Calculated properties

With r²SCAN+rVV10, we obtain for the reaction SiH2CH3* + H* → SiH2* + CH4(g) (elimination from an adsorbed fragment; the group's CH3 leaves with the other site's H) at neighbouring atoms of two dimers in one row (Ge-SiH2CH3 and Ge-H) on otherwise H-covered Ge(001)-2×1 (2.56 nm² cell) a zero-point energy correction to the activation energy of -0.07 eV. Calculations on Ga on In's site next to interstitial F in bixbyite In2O3 (Ia-3) (charge 0, spin 1/2, on the In site with 6 O at a mean 2.18 Å, about C1 symmetry, nucleus: Ga with 6 O at 1.93 to 2.12 Å, part of the defect, 1.95 Å from the atom with the most spin) with DD-PBE0 on HSE06 geometries (remark: the isotropic part lacks core polarization) yield an isotropic hf interaction constant a of ⁶⁹Ga of -89.3 MHz and an axial hyperfine coupling constant b of ⁶⁹Ga (with A∥ = a + 2b) of -1.08 MHz. With (RPA+rSE)@PBEsol//r²SCAN+rVV10, we obtain for the reaction O(surface) + 2 HCl(g) → 2 Cl(surface) + H2O(g) on initially bare α-Al2O3(0001), after replacing 2.9 O per nm² by 2 Cl each (1.37 nm² cell) (remark: not checked against measurements; a rebuilt layer, which a real surface needn't reach) an integral reaction energy at this coverage, averaged from zero coverage of -1.46 eV. Calculations on the etch step (*Ge)(*Si)GeH2 + H(g) → (*Ge)GeH3 + *Si• (H• breaking the Ge-Si back bond, from the Ge side; once the site has reacted with 1 H2) on Si0.5Ge0.5(100)-(2×1), with one H on each dimer atom (at a site with one Ge that starts bonded to H at 1.53, H at 1.54, Si at 2.39 and Ge at 2.43 Å, whose 2.39 Å bond breaks, 1.22 nm² cell) with r²SCAN+rVV10 (remark: one random arrangement of the alloy) yield a r(Ge–H) (newly formed bond, product) of 1.54 Å. With rev-vdW-DF2, we obtain for the band of the torsion of CH3 bonded to three Mo (one mode per cell) at the reacting site before the step Me* → CH2* + H* (earlier: Me is adsorbed alone) on bare molybdenum (110) substrate (cell covering 1.1 square nanometres) (remark: not checked against measurements) an IR intensity per cell from the dynamic dipole normal to the surface of 0.0 km/mol. Calculations on the dissociation of H$_2$O* into OH* and H* on the Si-terminated HfSi(210) surface (lattice parameters b < c < a) with harmonic transition-state theory on rev-vdW-DF2 (remark: this method missed its lab check on barriers) yield a 200 °C forward rate constant, log10(k/s⁻¹) of 8.2, a 300 °C forward rate constant, log10(k/s⁻¹) of 8.9, a 400 °C forward rate constant, log10(k/s⁻¹) of 9.4, a common logarithm of the rate constant of the back reaction in s⁻¹ per site, at 300 °C and unit coverages of 3.0 and a base-10 logarithm of the reactive sticking coefficient at 300 °C of 0.0. With PBEsol ΔSCF on r²SCAN+rVV10 geometries, we obtain for a Si atom (in SiH3; bonded to 3 H, and to O of the surface) of reacted SiH3Cl (split into SiH3 (on O) and Cl (on Hf)) on bare monoclinic HfO2(-111) (coverage 0.76 per nm²) (remark: not checked against measurements; other products may be lower) a Si 2p3/2 binding energy shift relative to Si bonded to 3 H and Cl in gas-phase SiH$_3$Cl of -1.51 eV. Calculations on the reaction AlCl3 → AlCl2* + Cl* (dissociative adsorption) on bare wurtzite ZnO(10-10) (calculated in a cell of 1.34 square nanometers) with HSE06-D3(BJ)//r²SCAN+rVV10 yield a theoretical thin-slab band gap including surface states before the reaction of 2.51 eV, an energy of the slab's highest occupied state with respect to vacuum prior to reaction of -6.72 eV, an E$_{LUMO}$ − E$_{vac}$ of the slab before reaction of -4.21 eV, a theoretical thin-slab E$_g$ at the TS including surface states of 2.51 eV and a theoretical band gap E$_g$ of the thin slab with its surface states in the product-adsorbed configuration of 2.46 eV.